Simulation summary

compound  symmetry  system  functional  remark  result
ordered Mg$_{0.5}$Cd$_{0.5}$Sb$_2$  C222$_1$  -  strained cells' levels (r2SCAN, without spin-orbit coupling)  -  deformation potential constant E$_1$ for electrons 1.2 eV
K$_2$CdGeTeSeS$_2$  Cm  -  r2SCANh  -  calculated energy band gap 2.62 eV
LiBa$_3$CeMgCd$_4$As$_7$  R3m  U: 5, valence: 4  r2SCAN+U, with Ce⁴⁺ and U = 5 eV  -  lowest-lying empty 4f level position calculated with r2SCAN + Hubbard U 0.30 eV
AlVWO$_6$ (aluminum vanadium tungsten oxide)  Pbcn  -  r2SCAN+U  -  shear modulus 115 GPa; Young's modulus 295 GPa
Ba$_2$PtTiO$_6$ (barium platinum titanium oxide)  Fm$\bar{3}$m  temperature: 300  Boltzmann equation in r2SCAN+U  -  isotropically averaged lattice contribution to the thermal conductivity at room temperature (DFT+U, r2SCAN functional) 7.30 W/mK; minimum over directions of the lattice thermal conductivity κ$_l$ at room temperature from Boltzmann transport using r2SCAN with a Hubbard U correction 7.34 W/mK; lattice thermal conductivity anisotropy κ$_{max}$/κ$_{min}$ at room temperature (r2SCAN+U, BTE) 1.00; average frequency-normalised phonon broadening at room temperature from r2SCAN+U Boltzmann transport calculations 2.09 %; κ$_C$/(κ$_P$ + κ$_C$) at room temperature (r2SCAN+U phonon BTE) 5.31 %
ZrSn$_3$O$_8$ (zirconium tin oxide)  Pmmm  -  r2SCAN, Reuss's bound at 300 K  -  B$_R$ (300 K, r2SCAN) 197.5 GPa
half-Heusler LuNiSb  F$\bar{4}$3m  carriers: holes  PBEsol, with HSE06's band energies  -  mobility of holes along the most favourable axis, computed using full matrix elements 1000 cm2/V·s; p-type weighted mobility μ$_p$(m$_d$*/m$_0$)^(3/2) 350 cm2/V·s; hole momentum relaxation time 180 fs; p-type Seebeck coefficient magnitude predicted by that model for 10¹⁸ carriers/cm³ 370 μV/K; relative contribution of acoustic modes to the resistivity of holes, to the nearest 5% 15 %; hole DOS effective mass from the HSE06 band structure 0.49 m_e
Rb$_3$Bi$_4$O$_{12}$ (rubidium bismuth oxide)  Im$\bar{3}$m  -  r²SCAN  the magnetic order is undecided  largest atom-resolved magnetic moment 0.13 μB; magnetization 0.06 T; Fermi-level spin polarization magnitude 84 %; lowest energy among non-FM spin configurations, referenced to FM 4 meV per magnetic atom
W$_6$O$_{15}$N  Pm  wavelength: 555, thickness: 200  PBEsol, from the optical spectrum  -  free-carrier plasma energy 3.52 eV
Cu$_3$Ga intermetallic  P6$_3$/mmc  -  r²SCAN  -  direction-averaged CLTE at room temperature (full QHA with r2SCAN) 18.9 10⁻⁶/K; fraction of the positive contribution to thermal expansion canceled by modes with negative Grüneisen parameters at room temperature (r2SCAN) 0.00 %
Ba$_2$Ge (barium germanide)  P$\bar{6}$2m  (10$\bar{1}$0) facet  r²SCAN  -  specific surface energy 0.43 J/m^2
CaSc$_2$Hf$_3$Co$_4$Bi$_4$Te$_2$  P3m1  -  r²SCAN  -  E$_f$ -0.66 eV/atom